{"formula": "trigonal Co3 Pt2", "sg": "P-3m1", "xc": "WC", "average DOS within approximately ±0.2 eV of the Fermi level [states/eV per atom]": 0.964, "DOS spin polarization near EF [%]": -37.23, "largest local magnetic moment (spin contribution) [μ_B]": 1.865}